Bi2PbSnO6 (R3) by PBEsol (remark: doubtful: the cell is unstable against strain in DFT) → C44 25.63 GPa, Poisson's ratio (Voigt–Reuss–Hill average) 0.445, polycrystalline P-wave velocity 3.305 km/s, polycrystalline transverse sound velocity 1.043 km/s, elastic Debye temperature θ_D 141.3 K
VMnRuCo (F-43m) by r2SCAN → volume per atom 13 Å^3/atom
NbMo2Se4Te2, neutral Te-on-Se antisite (next to 2 Mo and 1 Nb) in a sheet, 27-atom cell by WC → density of states within about 0.4 eV of the Fermi energy 0.540 states/eV per atom
(110)-oriented In2GaAlS6 surface (C2/c), 8.3 Å film by HSE06 → calculated minimum vertical band gap 2.830 eV
KCuO2, (100)-oriented film, about 9 Å thick, with Na for the outermost K by PBEsol → average nearest-neighbor distance 1.974 angstrom, separation of the outermost nuclei along the surface normal 5.837 angstrom, distance from a substituted site to the nearest host atom in the film 2.264 angstrom
SrAl6HfO12 (C2), neutral Al vacancy (V_Al) (site 4 of 4), 40-atom cell, from the pure elements by r2SCAN → E_form 10.7 eV
MgVI4 (P2/m), two-dimensional (2D) nanosheet, 1 layer by MS1 → magnetic moment per atom 0.5 Bohr magnetons per atom
La6P3As2Bi (P-1), neutral As vacancy, 36-atom cell by HSE06 (remark: doubtful: a hybrid seldom loses a moment, so this one has probably kept a false state from its start) → calculated HOMO-LUMO gap 0.000 eV, total spin magnetic moment of the cell 0.000 Bohr magnetons, largest on-site spin moment 0.000 Bohr magnetons
Hf8FeCoZn2 (I4/mmm) by PBEsol → magnetic moment per atom 0.1 Bohr magnetons per atom
CsBiN (C2/m) by r2SCAN → heat of formation -0.3 eV/atom
AuCrTe2 (R-3m) by r2SCAN → calculated band gap 0.0 eV
α-Sn by TM → density of states within about 0.4 eV of the Fermi energy 0.079 states/eV per atom
(10-10)-oriented SrLa2 surface (P-3m1), 16.4 Å film by r²SCAN+SOC → density of states within about 0.2 eV of the Fermi energy 1.434 states/eV per atom
TaWMo2N4 (C2), neutral N vacancy (V_N) (next to 3 Mo, 1 Ta and 2 W), 24-atom cell by HSE06 → density of states within about 0.4 eV of the Fermi energy 0.301 states/eV per atom
Zr3Ti3Ge2Si (P31m), neutral Ge vacancy (V_Ge), 27-atom cell, from the pure elements by TM (remark: doubtful: it includes the strain energy of another functional's geometry) → E_form 4.6 eV
YPdNiIn (F-43m) by MACE-MPA-0 (machine-learned potential) → volume per atom 19 Å^3/atom
(10-11)-oriented Ag7In6 surface (R-3m), 14.4 Å film by r2SCAN → workfunction 4.2 eV
LaAuS2 (Pc), neutral interstitial S (S_i), 32-atom cell by GW (G0W0 from r²SCAN) → calculated largest energy gap near the Fermi level 2.752 eV, calculated HOMO-LUMO gap 2.752 eV
CoNi3Cu2 (P3m1) by EAM (force field) → incompressibility 151 GPa
(010)-oriented Zr2N2O surface (C2/m), 8.5 Å film by r²SCAN+D3(BJ)-ATM → electron affinity χ 3.0 eV
SrAu3Ag2 (P6/mmm) by BEEF-vdW → density of states within about 0.4 eV of the Fermi energy 0.392 states/eV per atom
ZrV2SnSe8 (C2), two-dimensional (2D) nanosheet, 2 layers by LDA → workfunction 5.6 eV
(001)-oriented KInS surface (Cmcm), 15.0 Å film by LDA (remark: doubtful: it includes the strain energy of another functional's geometry) → specific surface energy 0.3 J m-2
La6AlCrO2 (Fm-3m) by LAK → magnetic moment per atom 0.4 Bohr magnetons per atom
In2Ga2PAs3 (Pm) by PBEsol → calculated HOMO-LUMO gap 0.057 eV
Ge3Si4C3 (Cm), neutral Ge vacancy (V_Ge) (next to 4 Si), 30-atom cell, from the pure elements by SevenNet-l3i5 (machine-learned potential) → E_form -0.1 eV
CoI3 (C2/m), sheet, 2 layers by HSE06 → calculated band gap 1.8 eV
wurtzite BP, As dopant on a B site (As_B), 1 in 24 by SCAN+rVV10 (remark: doubtful: it includes the strain energy of another functional's geometry) → substitution energy E_sub 5.0 eV
ZrAu (P4/nmm) by PBEsol → density of states within about 0.2 eV of the Fermi energy 0.535 states/eV per atom, Fermi velocity averaged over the Fermi surface 5.026 10⁵ m/s
gamma-MoC (P-6m2), Al dopant on a Mo site (Al_Mo), 1 in 18 by HSE06 → substitution energy E_sub 3.2 eV
AuSnSbTe3 (P21/m), (010) surface, 4.3 Å film by vdW-DF2 → calculated minimum vertical band gap 0.714 eV
YbPtSb (F-43m) by PBEsol → volume per atom 23 Å^3/atom